Q: What does PBEsol ΔSCF on r2SCAN geometries give for the Be–Si complex (Be_In–Si_In) in indium phosphide (InP) (charge 0, atom: P with 1 Si at 2.31 Å, 1 Be at 2.37 Å and 2 In at 2.62 Å, 2.3 Å from the defect) (remark: such values missed their lab check, which had only other elements; one k-point can split like atoms by about 0.3 eV)?
A: The core-level P 2p binding-energy shift (relative to the perfect crystal) is 0.31 eV.

Q: What does r2SCAN ΔSCF give for the Si–H complex (Si_Ga–Hᵢ) in gallium phosphide (GaP) (charge 0, atom: P with 1 Si at 2.28 Å and 3 Ga at 2.37 to 2.38 Å, 2.3 Å from the defect) (remark: such values missed their lab check, which had only other elements; one k-point can split like atoms by about 0.3 eV)?
A: The core-level P 2p binding-energy shift (relative to the perfect crystal) is 0.14 eV, the initial-state part of the P 2p shift (relative to the perfect crystal) is 0.15 eV and the final-state (screening) part of the P 2p shift (relative to the perfect crystal) is -0.01 eV.

Q: What does PBEsol ΔSCF on r2SCAN geometries give for Al on Si's site next to P on Si's site in HfSiO4 [I41/amd] (charge 0, atom: P with 4 O at 1.54 to 1.55 Å, part of the defect) (remark: such values missed their lab check, which had only other elements)?
A: The core-level P 2p binding-energy shift (relative to P on Si's site at charge +1) is -0.29 eV.